Computed values

Q: What does PBEsol give for Ba2 Br2 C1 N2 in #12?
A: The ⟨ε∞⟩ is 3.505 and the directionally averaged long-wavelength refractive index is 1.872.

Task: estimate the HSE06 result for the (110) surface of Ba5Bi2O2 in C2/m (10.3 Å film).
Answer: calculated min. direct gap 0.947 eV

Task: estimate the LDA result for Al4 Ni2 Ta1 Ti1 in #25.
Answer: mean atomic volume 13.7 Å³/atom

Q: What does HSE06 give for Mg3 Se1 Te2 in #9?
A: The calculated E_gap is 3.15 eV.

Q: What does PBEsol give for the (001) face of Cu1 Mn1 Pt3 in #63 (slab thickness = 5.8 Å) (remark: not the ground state)?
A: The total magnetic moment per atom is 0.88 μ_B/atom.

Q: What does PBEsol give for a neutral H interstitial (H_i) in Sc2 Te1 in #139 (supercell of 30 atoms, under scandium-rich conditions)?
A: The E_f is -0.92 eV.

Q: What does PBEsol give for Ge1 S5 Sc6 in #12?
A: The mean atomic volume is 17.6 Å³/atom.

Q: What does PBEsol give for Ir2 Ru1 Si2 in #164?
A: The elastic constant C33 is 325.4 GPa, the elastic constant C44 is 126.6 GPa, the polycrystalline Poisson's ratio ν (Hill average) is 0.315, the longitudinal sound speed in the polycrystalline material is 5.555 km s⁻¹, the polycrystalline shear wave velocity is 2.889 km s⁻¹ and the elastic Debye temperature θD is 400.5 K.

Task: estimate the HSE06 result for neutral Mg on the Li site (MgLi) (site 1 of 2) in Li2 Mg1 O4 Ru1 in #10 (cell size N_atoms = 32) (remark: doubtful).
Answer: calculated largest gap near EF 0.860 eV

Q: What does r²SCAN+SOC give for a neutral vacancy on the Ta sublattice (VTa) in Hf1 Si2 Ta2 in #127 (supercell size: 30 atoms, reference: pure elements)?
A: The E_f is 3.03 eV.

Q: What does r2SCAN give for Al1 As1 Ga1 In1 Sb2 in #1?
A: The strong-absorption onset (α = 10 μm⁻¹) is 1.823 eV, the optical reflectivity at a wavelength of 589 nm is 41.81 %, the optical constant n at 589 nm is 4.389, the 589 nm extinction coefficient is 1.061, the optical constant n at 193 nm is 0.929 and the 193 nm extinction coefficient is 2.430.

Q: What does PBEsol give for As1 Ge2 P3 Zn2 in #5?
A: The mean interatomic distance between zinc and its 4 nearest neighbouring atoms is 2.368 angstrom.

Q: What does PBEsol give for a neutral Cu vacancy in HfIrCu4 in F-43m (24-atom cell)?
A: The N(E) within ~0.4 eV of EF is 0.616 states/eV per atom.

Task: estimate the HSE06 result for Y2Ni2Sn in P2/m.
Answer: N(E) within ~0.4 eV of EF 0.436 states/eV per atom

Task: estimate the HSE06 result for Pb8 S5 Se1 Sn2 Te4 in #38.
Answer: calculated E_gap 0.84 eV

Q: What does PBEsol give for neutral Fe on the Al site (FeAl) (site 2 of 2) in Al2 Fe1 La1 O6 in #146 (cell size N_atoms = 40) (remark: not the ground state)?
A: The net spin magnetisation per cell is 25 μB and the largest local spin magnetic moment μ_spin is 3.860 μB.

Task: estimate the HSE06 result for the (101) face of Ge1 Se4 Sn1 in #112 (slab thickness = 15.1 Å).
Answer: mean nearest-neighbor separation 2.401 angstrom, slab thickness between the outermost nuclei 14.46 angstrom and shortest interatomic contact 2.345 angstrom

Task: estimate the HSE06 result for a Zr dopant on an In site (ZrIn) in CsCl-type RhIn (12.5% Zr doping).
Answer: N(E) within ~0.4 eV of EF 0.407 states/eV per atom

Q: What does HSE03 give for cubic BaFeO3 in #221 (remark: doubtful)?
A: The DOS spin polarization near EF is 89.47 %.

Task: estimate the GW (G₀W₀@r²SCAN) result for a neutral Se vacancy (next to 3 Ba, 2 Pb and 1 Sr) in Ba2SrPbSe4 in P2/m (32-atom cell).
Answer: calculated energy gap between occupied and unoccupied states 1.943 eV

Q: What does r2SCAN give for a Br dopant on an O site (BrO) (site 1 of 2) in NiB2O4 (nickel metaborate) in #15 (3.12% Br doping) (remark: not the ground state)?
A: The net spin magnetisation per cell is 15 μB and the largest local spin magnetic moment μ_spin is 1.706 μB.

Q: What does PET-OMat-S (machine-learned potential) give for the (11-20) face of Ba1 Si1 Zn1 in #194 (slab thickness = 4.3 Å)?
A: The surface energy per unit area is 0.61 J/m2.

Task: estimate the LDA result for the (001) face of B1 sodium hydride (slab thickness = 14.3 Å).
Answer: EA 1.12 eV

Task: estimate the MACE-MPA-0 (machine-learned potential) result for a Ti dopant on a Nb site (TiNb) (next to 8 Mo and 6 Nb) in Mo5 Nb4 in #164 (substituted fraction x = 1/16).
Answer: substitutional energy -0.04 eV